Relaxed structures from a DFT study of Sc on B's site at the coherent twin boundary on (111) in BP (F-43m); a rotation twin

They can include metastable forms, forms that only their symmetry keeps from distorting, and reference structures, such as a clean host or a free molecule. Many lattices were held, and may come from another functional. Learned potentials proposed many of the starting structures, and made any amorphous part.

A periodic cell with the fault and a point defect at one site (167 B, 168 P and 1 Sc atoms), relaxed in r2SCAN:
336
Lattice="9.6139 -5.5506 0 0 11.1011 0 0 0 36.678" pbc="T T T"
P 7.975 -2.733 1.845
P 4.847 2.817 1.845
P 9.612 -5.535 1.908
P 4.801 -2.754 1.92
P 3.21 0.016 1.908
P 6.409 0.024 1.916
P 1.604 2.796 1.903
P 8.022 2.796 1.919
P 0.002 5.577 1.92
P 3.207 5.577 1.92
P 6.413 5.574 1.916
P 1.604 8.366 1.927
B 9.556 -3.662 2.454
B 3.266 1.889 2.454
B 6.4 -3.679 2.57
B 1.604 -0.885 2.602
B 4.811 -0.906 2.579
B 8.01 -0.9 2.565
B 6.422 1.872 2.57
B 1.604 4.64 2.563
B 4.813 4.65 2.565
B 8.012 4.644 2.579
B 0.012 7.427 2.583
B 3.197 7.427 2.583
P 9.215 -3.58 4.333
P 3.606 1.969 4.333
P 4.812 -0.926 4.549
P 7.994 -0.878 4.541
P 1.604 4.622 4.523
P 8.01 4.624 4.549
P 4.828 4.672 4.541
P 1.604 -0.804 4.583
P 6.479 1.859 4.552
P 0.024 7.426 4.554
P 3.185 7.427 4.554
P 6.343 7.41 4.551
B 3.184 -1.815 5.212
B 6.408 -1.845 5.206
B 9.551 -1.823 5.171
B 4.931 0.905 5.21
B 8.053 0.955 5.2
B 3.271 3.727 5.171
B 6.414 3.706 5.206
B 1.604 6.479 5.209
B 4.769 6.506 5.2
B 7.892 6.455 5.211
B 0.025 9.286 5.212
Sc 1.604 1.758 5.453
P 6.404 -1.87 7.174
P 9.603 -1.896 7.175
P 4.816 0.902 7.184
P 8.02 0.902 7.168
P 3.219 3.654 7.175
P 6.418 3.68 7.174
P 9.611 3.675 7.185
P 1.604 6.454 7.172
P 4.802 6.453 7.168
P 8.005 6.452 7.185
P 3.211 9.226 7.185
P 1.604 0.772 7.53
B 8 -2.805 7.84
B 6.418 -0.023 7.836
B 4.822 2.745 7.84
B 8.018 2.744 7.838
B 0.009 5.521 7.827
B 3.199 5.52 7.826
B 6.403 5.528 7.836
B 1.604 8.304 7.843
B 4.805 8.295 7.838
B 3.266 -0.07 7.936
B 1.604 2.719 7.904
B 9.556 5.481 7.935
P 8.013 -2.805 9.831
P 6.417 -0.028 9.829
P 4.809 2.745 9.831
P 8.012 2.744 9.829
P 0.004 5.522 9.822
P 3.204 5.522 9.821
P 6.405 5.523 9.829
P 1.604 8.303 9.833
P 4.81 8.295 9.829
P 3.242 -0.047 9.898
P 1.604 2.755 9.869
P 9.58 5.503 9.897
B 6.412 -1.878 10.488
B 9.61 -1.873 10.497
B 1.604 0.888 10.516
B 4.828 0.901 10.515
B 8.016 0.896 10.486
B 3.211 3.677 10.497
B 6.41 3.672 10.488
B 9.609 3.656 10.516
B 1.604 6.449 10.484
B 4.806 6.446 10.486
B 7.994 6.451 10.515
B 3.213 9.207 10.516
P 6.41 -1.875 12.449
P 8.015 0.899 12.449
P 6.411 3.676 12.449
P 1.604 6.449 12.448
P 4.806 6.449 12.449
P 9.612 -1.873 12.454
P 1.604 0.897 12.467
P 4.819 0.905 12.465
P 3.21 3.677 12.454
P 8.003 6.455 12.464
P 0 9.216 12.465
P 3.208 9.216 12.465
B 9.612 -3.724 13.108
B 4.81 -0.95 13.107
B 8.011 -0.949 13.105
B 3.21 1.827 13.108
B 6.417 1.828 13.11
B 1.604 4.601 13.102
B 4.811 4.602 13.105
B 8.011 4.6 13.107
B 0.002 7.37 13.11
B 3.206 7.37 13.11
B 6.404 7.379 13.11
B 1.604 10.145 13.111
P 4.81 -0.946 15.066
P 8.012 -0.945 15.064
P 0 1.831 15.066
P 3.208 1.831 15.066
P 6.415 1.831 15.067
P 1.604 4.605 15.063
P 4.81 4.605 15.064
P 8.012 4.605 15.066
P 0.002 7.376 15.067
P 3.206 7.376 15.067
P 6.407 7.382 15.067
P 1.604 10.153 15.068
B 8.011 -2.794 15.717
B 3.207 -0.02 15.716
B 6.411 -0.019 15.717
B 1.604 2.756 15.716
B 4.81 2.756 15.717
B 8.015 2.756 15.719
B 0.001 5.529 15.718
B 3.206 5.529 15.718
B 6.41 5.532 15.717
B 1.604 8.304 15.718
B 4.806 8.306 15.719
B 0.001 11.081 15.716
P 8.012 -2.79 17.676
P 3.206 -0.015 17.675
P 6.411 -0.015 17.676
P 1.604 2.76 17.675
P 4.809 2.76 17.676
P 8.014 2.76 17.677
P 0.002 5.534 17.676
P 3.206 5.534 17.676
P 6.411 5.536 17.676
P 1.604 8.31 17.677
P 4.807 8.311 17.677
P 0.001 11.086 17.676
B 6.41 -1.864 18.327
B 1.604 0.911 18.327
B 4.809 0.911 18.327
B 8.013 0.91 18.327
B 0.001 3.685 18.327
B 3.206 3.685 18.327
B 6.411 3.686 18.327
B 1.604 6.46 18.327
B 4.808 6.461 18.327
B 8.013 6.461 18.327
B 0.002 9.236 18.328
B 3.205 9.237 18.328
P 6.411 -1.86 20.286
P 1.604 0.915 20.286
P 4.808 0.915 20.286
P 8.013 0.915 20.286
P 0.001 3.69 20.286
P 3.206 3.69 20.286
P 6.411 3.69 20.286
P 1.604 6.465 20.286
P 4.808 6.466 20.286
P 8.013 6.466 20.286
P 0.002 9.241 20.286
P 3.206 9.241 20.286
B 4.808 -0.934 20.937
B 8.013 -0.934 20.937
B 0.001 1.841 20.937
B 3.206 1.841 20.937
B 6.411 1.841 20.937
B 1.604 4.616 20.937
B 4.808 4.616 20.937
B 8.013 4.616 20.937
B 0.001 7.392 20.937
B 3.206 7.392 20.937
B 6.411 7.392 20.937
B 1.604 10.167 20.937
P 4.808 -0.929 22.896
P 8.013 -0.929 22.896
P 0.001 1.846 22.896
P 3.206 1.846 22.896
P 6.411 1.846 22.896
P 1.604 4.622 22.896
P 4.808 4.621 22.896
P 8.013 4.622 22.896
P 0.001 7.397 22.896
P 3.206 7.397 22.896
P 6.411 7.397 22.896
P 1.604 10.172 22.896
B 8.013 -2.778 23.547
B 3.206 -0.003 23.547
B 6.41 -0.003 23.547
B 1.604 2.772 23.547
B 4.808 2.772 23.547
B 8.013 2.772 23.547
B 0.001 5.547 23.547
B 3.206 5.547 23.547
B 6.41 5.547 23.547
B 1.604 8.323 23.547
B 4.808 8.323 23.547
B 0.001 11.098 23.547
P 4.808 -2.773 25.504
P 8.013 -2.773 25.504
P 0.002 0.002 25.504
P 3.206 0.002 25.504
P 6.411 0.002 25.504
P 1.604 2.777 25.504
P 4.808 2.777 25.505
P 8.013 2.777 25.504
P 0.002 5.553 25.504
P 3.206 5.553 25.504
P 6.411 5.553 25.504
P 1.604 8.328 25.504
B 8.013 -4.623 26.157
B 3.206 -1.847 26.157
B 6.411 -1.847 26.157
B 1.604 0.928 26.156
B 4.808 0.928 26.157
B 8.013 0.928 26.157
B 0.001 3.703 26.157
B 3.206 3.703 26.157
B 6.411 3.703 26.157
B 1.604 6.479 26.157
B 4.808 6.478 26.157
B 0.002 9.254 26.157
P 8.013 -4.617 28.139
P 3.206 -1.841 28.139
P 6.411 -1.842 28.139
P 1.604 0.935 28.137
P 4.808 0.934 28.139
P 8.013 0.934 28.139
P 0.002 3.709 28.139
P 3.206 3.709 28.139
P 6.411 3.709 28.139
P 1.604 6.484 28.139
P 4.808 6.484 28.139
P 0.002 9.26 28.139
B 4.808 -2.766 28.795
B 8.013 -2.766 28.796
B 0.003 0.01 28.794
B 3.205 0.01 28.794
B 6.411 0.01 28.795
B 1.604 2.785 28.796
B 4.808 2.785 28.796
B 8.014 2.785 28.795
B 0.001 5.56 28.796
B 3.206 5.56 28.796
B 6.411 5.56 28.795
B 1.604 8.335 28.796
P 0.003 0.015 30.749
P 3.205 0.015 30.75
P 4.807 -2.762 30.751
P 8.013 -2.761 30.753
P 6.41 0.014 30.75
P 1.604 2.79 30.752
P 4.809 2.789 30.753
P 8.014 2.789 30.751
P 0.001 5.565 30.752
P 3.206 5.565 30.751
P 6.412 5.565 30.75
P 1.604 8.34 30.753
B 6.41 -3.686 31.402
B 1.604 -0.91 31.403
B 4.805 -0.909 31.398
B 8.013 -0.91 31.403
B 0.002 1.865 31.404
B 3.206 1.865 31.404
B 6.412 1.865 31.402
B 1.604 4.642 31.403
B 4.809 4.641 31.403
B 8.017 4.642 31.398
B 0.002 7.415 31.404
B 3.206 7.415 31.404
P 6.408 -3.681 33.361
P 1.604 -0.907 33.363
P 4.803 -0.904 33.353
P 8.011 -0.905 33.361
P 0.002 1.87 33.364
P 3.206 1.87 33.364
P 6.414 1.87 33.361
P 1.604 4.646 33.362
P 4.811 4.645 33.361
P 8.019 4.646 33.353
P 0.002 7.419 33.364
P 3.206 7.418 33.364
B 8.012 -4.606 34.011
B 3.206 -1.832 34.014
B 6.4 -1.825 34.001
B 1.604 0.944 34.017
B 4.81 0.944 34.01
B 8.014 0.944 34.017
B 0.002 3.722 34.012
B 3.207 3.722 34.012
B 6.422 3.725 34.001
B 1.604 6.495 34.019
B 4.808 6.495 34.017
B 0.003 9.269 34.014
P 8.01 -4.599 35.969
P 3.204 -1.83 35.974
P 6.393 -1.819 35.953
P 9.611 -1.824 35.97
P 1.604 0.944 35.978
P 8.014 0.948 35.979
P 4.812 0.951 35.969
P 3.211 3.727 35.971
P 6.429 3.731 35.953
P 1.604 6.501 35.981
P 4.809 6.498 35.979
P 0.004 9.272 35.975
B 9.612 -5.531 36.626
B 4.804 -2.752 36.63
B 7.984 -2.735 36.585
B 3.211 0.019 36.626
B 6.408 0.024 36.628
B 1.604 2.799 36.622
B 4.838 2.815 36.585
B 8.019 2.798 36.63
B 0.002 5.575 36.634
B 3.206 5.575 36.634
B 6.414 5.574 36.627
B 1.604 8.351 36.638

A periodic cell with the fault and a point defect at one site (167 B, 168 P and 1 Sc atoms), relaxed in r2SCAN:
336
Lattice="9.6139 -5.5506 0 0 11.1011 0 0 0 36.678" pbc="T T T"
P 7.957 -2.764 1.847
P 1.586 8.271 1.846
P 3.194 -0.012 1.909
P 6.388 -0.004 1.921
P 9.596 -0.014 1.917
P 1.588 2.771 1.909
P 4.773 2.755 1.929
P 7.99 2.761 1.922
P 3.192 5.533 1.921
P 6.387 5.537 1.922
P 9.597 5.54 1.905
P 4.787 8.316 1.917
B 9.552 -3.668 2.456
B 1.6 10.105 2.456
B 4.793 -0.936 2.58
B 7.989 -0.927 2.571
B 3.171 1.83 2.603
B 6.383 1.845 2.585
B 9.596 1.834 2.566
B 1.587 4.617 2.58
B 4.79 4.604 2.585
B 8 4.618 2.564
B 3.192 7.38 2.571
B 6.387 7.392 2.566
P 9.312 -3.414 4.334
P 1.7 9.77 4.334
P 9.584 1.81 4.542
P 8.016 4.627 4.524
P 6.36 7.393 4.542
P 4.81 -0.928 4.551
P 7.971 -0.872 4.553
P 3.1 1.789 4.584
P 6.377 1.856 4.555
P 1.602 4.628 4.551
P 4.796 4.593 4.555
P 3.232 7.337 4.553
B 7.957 -4.583 5.173
B 6.405 -1.851 5.208
B 9.572 -1.735 5.212
B 4.766 0.927 5.214
B 7.967 0.944 5.202
B 3.187 3.662 5.214
B 6.408 3.699 5.21
B 4.802 6.426 5.202
B 1.601 6.47 5.208
B 0.011 9.181 5.173
B 3.284 9.156 5.212
Sc 0.881 0.507 5.456
P 8.046 -4.592 7.177
P 3.23 -1.846 7.186
P 6.424 -1.834 7.176
P 4.832 0.933 7.187
P 8.029 0.942 7.169
P 0.017 3.718 7.186
P 3.225 3.716 7.187
P 6.429 3.711 7.174
P 1.625 6.479 7.176
P 4.831 6.481 7.169
P 0.048 9.262 7.177
P 1.736 1.001 7.532
B 4.832 -2.771 7.838
B 8.032 -2.749 7.842
B 6.435 0.019 7.84
B 4.827 2.786 7.844
B 8.035 2.796 7.828
B 0.017 5.568 7.838
B 3.235 5.562 7.84
B 6.44 5.559 7.828
B 1.636 8.329 7.842
B 0.05 0.028 7.906
B 3.296 -0.017 7.937
B 1.634 2.861 7.937
P 4.835 -2.767 9.83
P 8.038 -2.76 9.833
P 6.438 0.014 9.831
P 4.829 2.787 9.835
P 8.036 2.791 9.823
P 0.022 5.569 9.83
P 3.232 5.567 9.831
P 6.436 5.563 9.823
P 1.63 8.34 9.833
P 0.019 0.01 9.871
P 3.264 -0.007 9.899
P 1.627 2.829 9.899
B 8.03 -4.61 10.499
B 3.237 -1.855 10.517
B 6.435 -1.837 10.489
B 1.636 0.943 10.517
B 4.849 0.941 10.518
B 8.037 0.942 10.487
B 0.013 3.729 10.517
B 3.24 3.728 10.518
B 6.434 3.713 10.485
B 1.627 6.49 10.489
B 4.835 6.487 10.487
B 0.024 9.258 10.499
P 6.434 3.714 12.449
P 8.031 -4.611 12.456
P 3.229 -1.849 12.466
P 6.431 -1.838 12.451
P 1.627 0.939 12.468
P 4.839 0.941 12.467
P 8.034 0.94 12.45
P 0.014 3.719 12.466
P 3.236 3.719 12.467
P 1.625 6.487 12.451
P 4.832 6.487 12.45
P 0.023 9.259 12.456
B 6.43 -3.687 13.106
B 1.625 -0.917 13.109
B 4.83 -0.914 13.108
B 8.028 -0.909 13.111
B 0.019 1.864 13.109
B 3.232 1.865 13.112
B 6.437 1.866 13.111
B 1.624 4.639 13.108
B 4.835 4.64 13.111
B 8.034 4.637 13.104
B 0.023 7.41 13.106
B 3.228 7.405 13.111
P 6.427 -3.69 15.066
P 1.621 -0.917 15.067
P 4.826 -0.916 15.067
P 8.027 -0.913 15.069
P 0.017 1.861 15.067
P 3.225 1.861 15.069
P 6.431 1.863 15.069
P 1.621 4.636 15.067
P 4.83 4.637 15.069
P 8.031 4.636 15.065
P 0.019 7.41 15.066
P 3.224 7.406 15.069
B 4.824 -2.767 15.719
B 8.028 -2.765 15.718
B 0.018 0.009 15.717
B 3.223 0.009 15.718
B 6.426 0.011 15.72
B 1.62 2.785 15.718
B 4.827 2.786 15.72
B 8.031 2.786 15.719
B 0.017 5.56 15.719
B 3.224 5.558 15.721
B 6.429 5.561 15.719
B 1.621 8.333 15.718
P 4.821 -2.768 17.677
P 8.025 -2.767 17.677
P 0.014 0.008 17.677
P 3.219 0.007 17.677
P 6.423 0.008 17.678
P 1.616 2.783 17.677
P 4.822 2.784 17.678
P 8.027 2.784 17.678
P 0.014 5.558 17.677
P 3.219 5.557 17.678
P 6.425 5.559 17.678
P 1.617 8.333 17.677
B 8.025 -4.618 18.329
B 3.218 -1.843 18.328
B 6.422 -1.843 18.329
B 1.616 0.932 18.328
B 4.82 0.933 18.329
B 8.025 0.933 18.329
B 0.013 3.708 18.328
B 3.218 3.707 18.329
B 6.423 3.708 18.329
B 1.616 6.482 18.329
B 4.821 6.483 18.329
B 0.014 9.258 18.329
P 8.021 -4.62 20.287
P 3.214 -1.845 20.287
P 6.419 -1.845 20.287
P 1.612 0.93 20.287
P 4.816 0.93 20.288
P 8.021 0.93 20.287
P 0.01 3.706 20.287
P 3.214 3.705 20.288
P 6.419 3.706 20.287
P 1.612 6.481 20.287
P 4.817 6.481 20.287
P 0.01 9.256 20.287
B 6.418 -3.696 20.939
B 1.611 -0.92 20.939
B 4.815 -0.92 20.939
B 8.02 -0.92 20.938
B 0.009 1.855 20.939
B 3.213 1.855 20.939
B 6.418 1.855 20.939
B 1.611 4.63 20.939
B 4.816 4.63 20.939
B 8.02 4.63 20.939
B 0.009 7.405 20.939
B 3.213 7.405 20.939
P 6.414 -3.698 22.897
P 1.607 -0.923 22.897
P 4.811 -0.923 22.897
P 8.016 -0.923 22.897
P 0.005 1.853 22.897
P 3.209 1.852 22.897
P 6.414 1.852 22.897
P 1.607 4.628 22.897
P 4.811 4.628 22.897
P 8.016 4.628 22.897
P 0.005 7.403 22.897
P 3.209 7.403 22.897
B 4.811 -2.773 23.548
B 8.015 -2.773 23.548
B 0.004 0.002 23.548
B 3.208 0.002 23.548
B 6.413 0.002 23.548
B 1.606 2.777 23.548
B 4.811 2.777 23.548
B 8.015 2.777 23.548
B 0.004 5.552 23.548
B 3.208 5.552 23.548
B 6.413 5.552 23.548
B 1.606 8.328 23.548
P 4.807 -2.776 25.506
P 8.011 -2.776 25.506
P 0 -0.001 25.505
P 3.204 -0.001 25.506
P 6.409 -0.001 25.506
P 1.602 2.775 25.505
P 4.807 2.775 25.506
P 8.011 2.775 25.506
P 0 5.55 25.506
P 3.204 5.55 25.506
P 6.409 5.55 25.506
P 1.602 8.325 25.506
B 6.408 -1.851 26.159
B 9.613 -1.851 26.158
B 1.601 0.924 26.158
B 4.806 0.924 26.158
B 8.01 0.924 26.158
B 3.203 3.699 26.158
B 6.408 3.699 26.159
B 9.613 3.699 26.159
B 1.601 6.475 26.159
B 4.806 6.474 26.158
B 8.01 6.474 26.158
B 3.203 9.25 26.158
P 6.403 -1.854 28.141
P 9.608 -1.854 28.14
P 1.596 0.921 28.139
P 4.801 0.921 28.14
P 8.006 0.921 28.14
P 3.199 3.696 28.14
P 6.403 3.696 28.141
P 9.608 3.696 28.141
P 1.597 6.472 28.141
P 4.801 6.472 28.14
P 8.005 6.472 28.141
P 3.198 9.247 28.14
B 8.005 -2.78 28.798
B 3.197 -0.004 28.796
B 6.403 -0.004 28.796
B 9.607 -0.004 28.796
B 1.595 2.77 28.796
B 4.8 2.771 28.798
B 8.005 2.771 28.797
B 3.199 5.546 28.797
B 6.402 5.546 28.797
B 9.607 5.546 28.797
B 1.596 8.321 28.798
B 4.8 8.321 28.796
P 8.001 -2.782 30.754
P 3.192 -0.006 30.751
P 6.398 -0.006 30.752
P 9.603 -0.007 30.752
P 1.591 2.766 30.751
P 4.796 2.769 30.754
P 8.001 2.768 30.753
P 3.195 5.543 30.752
P 6.398 5.544 30.753
P 9.602 5.543 30.754
P 1.592 8.319 30.754
P 4.796 8.32 30.752
B 9.602 -3.708 31.405
B 4.793 -0.93 31.399
B 8 -0.931 31.404
B 3.193 1.843 31.405
B 6.398 1.844 31.406
B 9.602 1.842 31.404
B 1.591 4.615 31.399
B 4.796 4.619 31.406
B 7.999 4.618 31.404
B 3.194 7.393 31.404
B 6.397 7.394 31.404
B 1.59 10.169 31.405
P 9.598 -3.71 33.365
P 4.787 -0.931 33.354
P 7.994 -0.933 33.362
P 3.19 1.841 33.364
P 6.395 1.842 33.365
P 9.599 1.838 33.363
P 1.588 4.61 33.354
P 4.793 4.616 33.365
P 7.995 4.615 33.363
P 3.19 7.389 33.362
P 6.392 7.393 33.363
P 1.586 10.167 33.365
B 6.384 -1.853 34.003
B 9.598 -1.859 34.012
B 1.588 0.916 34.019
B 4.792 0.917 34.015
B 7.996 0.916 34.018
B 3.19 3.691 34.015
B 6.393 3.691 34.02
B 9.596 3.69 34.014
B 1.588 6.454 34.003
B 4.792 6.466 34.018
B 7.994 6.465 34.014
B 3.19 9.241 34.012
P 6.374 -1.85 35.955
P 9.59 -1.86 35.97
P 1.587 0.916 35.98
P 4.789 0.916 35.976
P 7.993 0.914 35.981
P 3.189 3.688 35.976
P 6.389 3.688 35.983
P 9.594 3.683 35.972
P 1.585 6.444 35.955
P 4.789 6.464 35.981
P 7.987 6.466 35.972
P 3.184 9.234 35.97
B 7.963 -2.77 36.586
B 3.191 -0.013 36.628
B 6.388 -0.007 36.632
B 9.596 -0.015 36.629
B 1.585 2.77 36.628
B 4.787 2.763 36.639
B 7.992 2.764 36.635
B 3.189 5.535 36.632
B 6.39 5.538 36.635
B 9.595 5.539 36.623
B 1.583 8.28 36.586
B 4.786 8.316 36.629

A periodic cell with the fault and a point defect at one site (167 B, 168 P and 1 Sc atoms), relaxed in r2SCAN:
336
Lattice="9.6139 -5.5506 0 0 11.1011 0 0 0 36.678" pbc="T T T"
P 7.982 -2.758 1.909
P 6.411 0.005 1.938
P 9.61 -0.002 1.938
P 4.837 2.793 1.909
P 8.015 2.772 1.938
P 3.209 5.549 1.938
P 6.409 5.555 1.938
P 1.602 8.291 1.909
P 4.804 8.323 1.938
P 3.22 -0.009 1.966
P 1.603 2.793 1.966
P 9.599 5.542 1.966
B 9.545 -3.66 2.584
B 4.819 -0.932 2.606
B 8.005 -0.916 2.597
B 9.61 1.84 2.597
B 3.274 1.89 2.585
B 6.421 1.852 2.596
B 1.603 4.639 2.606
B 4.814 4.635 2.597
B 8 4.619 2.606
B 3.209 7.391 2.596
B 6.398 7.402 2.597
B 1.603 10.096 2.585
Sc 1.603 0.925 4.327
P 9.23 -3.479 4.527
P 3.589 2.072 4.528
P 1.603 9.733 4.528
P 4.814 -0.929 4.566
P 7.974 -0.873 4.566
P 9.588 1.792 4.566
P 6.474 1.857 4.566
P 1.602 4.633 4.566
P 8.005 4.622 4.566
P 4.845 4.678 4.566
P 3.231 7.342 4.566
P 6.345 7.407 4.567
B 6.407 -1.849 5.22
B 9.56 -1.742 5.236
B 4.929 0.917 5.236
B 8.012 0.925 5.221
B 9.546 3.6 5.236
B 6.412 3.702 5.22
B 3.258 3.81 5.236
B 1.602 6.472 5.22
B 4.807 6.476 5.221
B 7.891 6.468 5.236
B 3.272 9.149 5.236
P 1.603 0.925 7.051
P 6.407 -1.849 7.183
P 9.61 -1.84 7.185
P 4.818 0.924 7.185
P 8.012 0.925 7.183
P 3.209 3.71 7.185
P 6.412 3.702 7.183
P 9.607 3.692 7.185
P 1.603 6.473 7.183
P 4.807 6.476 7.183
P 8.001 6.474 7.185
P 3.212 9.242 7.185
B 8.009 -2.774 7.832
B 0.016 0.009 7.798
B 3.19 0.008 7.797
B 6.414 0 7.842
B 9.613 0.004 7.842
B 1.602 2.758 7.798
B 4.81 2.777 7.832
B 8.009 2.772 7.842
B 3.207 5.555 7.842
B 6.406 5.55 7.842
B 1.603 8.323 7.832
B 4.81 8.323 7.842
P 4.809 -2.776 9.823
P 8.012 -2.775 9.817
P 0.003 0.002 9.795
P 3.202 0.002 9.794
P 6.411 -0.001 9.823
P 1.603 2.772 9.795
P 4.807 2.775 9.818
P 8.01 2.775 9.823
P 6.408 5.55 9.823
P 0.001 5.552 9.823
P 3.205 5.552 9.823
P 1.603 8.326 9.817
B 8.015 -4.627 10.471
B 6.411 -1.851 10.479
B 3.205 -1.846 10.47
B 1.603 0.925 10.46
B 4.804 0.923 10.471
B 8.012 0.925 10.481
B 0.004 3.698 10.471
B 3.201 3.698 10.471
B 6.408 3.7 10.479
B 1.602 6.477 10.479
B 4.807 6.476 10.481
B 0 9.255 10.471
P 8.014 -4.626 12.431
P 6.411 -1.851 12.436
P 3.205 -1.848 12.431
P 1.603 0.925 12.424
P 4.806 0.924 12.431
P 8.012 0.925 12.437
P 0.002 3.699 12.431
P 3.204 3.699 12.431
P 6.409 3.7 12.436
P 1.603 6.477 12.436
P 4.808 6.475 12.437
P 0.001 9.253 12.431
B 6.411 -3.701 13.088
B 1.603 -0.923 13.084
B 4.807 -0.925 13.086
B 8.014 -0.926 13.088
B 0.002 1.849 13.084
B 3.204 1.849 13.084
B 6.408 1.849 13.087
B 1.603 4.625 13.086
B 4.806 4.624 13.088
B 8.012 4.626 13.086
B 0.001 7.403 13.087
B 3.205 7.402 13.087
P 6.411 -3.701 15.049
P 1.603 -0.924 15.046
P 4.808 -0.925 15.048
P 8.013 -0.926 15.049
P 0.002 1.85 15.046
P 3.205 1.85 15.047
P 6.41 1.85 15.048
P 1.603 4.625 15.048
P 4.807 4.625 15.049
P 8.013 4.626 15.048
P 0.001 7.402 15.049
P 3.206 7.401 15.048
B 4.808 -2.775 15.702
B 8.013 -2.776 15.702
B 0.001 0 15.702
B 3.206 0 15.701
B 6.41 -0.001 15.702
B 1.603 2.775 15.701
B 4.807 2.774 15.702
B 8.012 2.775 15.702
B 6.41 5.55 15.702
B 0.001 5.551 15.702
B 3.205 5.551 15.702
B 1.603 8.327 15.702
P 4.809 -2.776 17.664
P 8.013 -2.776 17.664
P 0.001 0 17.663
P 3.206 0 17.663
P 6.411 0 17.664
P 1.604 2.775 17.663
P 4.808 2.775 17.663
P 8.013 2.775 17.663
P 0.002 5.55 17.664
P 3.206 5.55 17.664
P 6.411 5.55 17.664
P 1.604 8.326 17.663
B 8.013 -4.626 18.318
B 3.206 -1.85 18.317
B 6.411 -1.851 18.318
B 1.604 0.925 18.317
B 4.808 0.925 18.317
B 8.013 0.925 18.318
B 0.001 3.7 18.318
B 3.206 3.7 18.317
B 6.41 3.7 18.317
B 1.604 6.476 18.317
B 4.808 6.475 18.318
B 0.001 9.251 18.317
P 8.013 -4.626 20.279
P 3.206 -1.85 20.279
P 6.411 -1.851 20.279
P 1.604 0.925 20.279
P 4.809 0.925 20.279
P 8.013 0.925 20.279
P 0.002 3.7 20.279
P 3.206 3.7 20.279
P 6.411 3.7 20.279
P 1.604 6.475 20.279
P 4.809 6.475 20.279
P 0.002 9.251 20.279
B 6.411 -3.701 20.933
B 1.604 -0.926 20.933
B 4.809 -0.925 20.933
B 8.013 -0.926 20.933
B 0.002 1.85 20.933
B 3.206 1.85 20.933
B 6.411 1.85 20.933
B 1.604 4.625 20.933
B 4.808 4.625 20.933
B 8.013 4.625 20.933
B 0.002 7.4 20.933
B 3.206 7.4 20.933
P 6.411 -3.701 22.895
P 1.604 -0.926 22.894
P 4.809 -0.925 22.895
P 8.014 -0.926 22.895
P 0.002 1.85 22.895
P 3.207 1.85 22.894
P 6.411 1.85 22.895
P 1.604 4.625 22.895
P 4.809 4.625 22.895
P 8.013 4.625 22.895
P 0.002 7.4 22.895
P 3.207 7.4 22.895
B 4.809 -2.776 23.549
B 8.014 -2.776 23.549
B 0.002 -0.001 23.548
B 3.206 -0.001 23.548
B 6.411 0 23.548
B 1.604 2.775 23.548
B 4.809 2.775 23.548
B 8.014 2.775 23.549
B 0.002 5.55 23.549
B 3.207 5.55 23.549
B 6.411 5.55 23.549
B 1.604 8.325 23.549
P 4.809 -2.776 25.509
P 8.013 -2.776 25.51
P 0.002 -0.001 25.509
P 3.207 0 25.509
P 6.411 0 25.509
P 1.604 2.775 25.509
P 4.809 2.775 25.509
P 8.013 2.775 25.509
P 0.002 5.55 25.51
P 3.207 5.55 25.509
P 6.411 5.55 25.51
P 1.604 8.325 25.509
B 8.013 -4.626 26.165
B 3.206 -1.851 26.164
B 6.411 -1.85 26.165
B 1.604 0.924 26.163
B 4.809 0.925 26.164
B 8.013 0.924 26.165
B 0.002 3.7 26.165
B 3.207 3.7 26.164
B 6.411 3.7 26.165
B 1.604 6.475 26.165
B 4.809 6.475 26.165
B 0.002 9.25 26.164
P 8.013 -4.626 28.15
P 3.206 -1.851 28.149
P 6.411 -1.851 28.15
P 1.604 0.924 28.148
P 4.808 0.925 28.149
P 8.013 0.924 28.15
P 0.002 3.7 28.15
P 3.206 3.7 28.15
P 1.604 6.475 28.15
P 4.809 6.475 28.15
P 0.001 9.25 28.15
P 6.411 3.7 28.15
B 4.809 -2.775 28.809
B 8.014 -2.776 28.809
B 0.002 0 28.808
B 3.206 0 28.808
B 6.411 0 28.809
B 1.604 2.774 28.808
B 4.808 2.775 28.809
B 8.013 2.775 28.809
B 0.002 5.55 28.809
B 3.207 5.55 28.809
B 6.411 5.55 28.809
B 1.604 8.326 28.809
P 4.808 -2.775 30.768
P 8.013 -2.776 30.769
P 0.002 0 30.766
P 3.204 0 30.766
P 6.41 -0.001 30.768
P 1.603 2.774 30.766
P 4.807 2.775 30.769
P 8.012 2.775 30.768
P 0.001 5.55 30.768
P 3.206 5.55 30.768
P 6.41 5.55 30.768
P 1.603 8.326 30.769
B 6.411 -3.701 31.422
B 1.603 -0.924 31.423
B 4.806 -0.924 31.419
B 8.013 -0.925 31.422
B 0.002 1.849 31.423
B 3.205 1.849 31.422
B 6.41 1.849 31.422
B 1.604 4.623 31.419
B 4.807 4.625 31.422
B 8.014 4.626 31.419
B 0.001 7.401 31.422
B 3.206 7.401 31.422
P 6.41 -3.701 33.384
P 1.603 -0.924 33.385
P 4.805 -0.924 33.379
P 8.012 -0.925 33.384
P 0.001 1.85 33.386
P 3.204 1.85 33.385
P 6.409 1.85 33.384
P 1.603 4.622 33.379
P 4.807 4.625 33.384
P 8.015 4.627 33.379
P 0.001 7.401 33.384
P 3.205 7.401 33.384
B 8.015 -4.627 34.039
B 3.205 -1.848 34.039
B 6.405 -1.847 34.03
B 1.603 0.925 34.044
B 4.805 0.924 34.039
B 8.012 0.925 34.038
B 0.003 3.699 34.039
B 3.203 3.699 34.039
B 6.415 3.703 34.031
B 1.603 6.47 34.031
B 4.808 6.476 34.038
B 0.001 9.254 34.039
P 8.011 -4.622 36.003
P 9.611 -1.851 36.004
P 6.4 -1.845 35.987
P 1.603 0.925 36.011
P 4.808 0.928 36.003
P 8.011 0.925 36
P 3.208 3.699 36.003
P 6.419 3.706 35.988
P 1.602 6.464 35.988
P 4.807 6.476 36
P 0.003 9.249 36.003
P 3.202 9.249 36.003
B 7.995 -2.765 36.637
B 4.825 2.785 36.637
B 1.602 8.306 36.637
B 4.805 -2.774 36.653
B 0.005 0.003 36.667
B 3.2 0.003 36.667
B 6.407 0.001 36.653
B 1.603 2.77 36.667
B 8.014 2.776 36.653
B 0 5.548 36.653
B 3.205 5.548 36.654
B 6.412 5.552 36.653
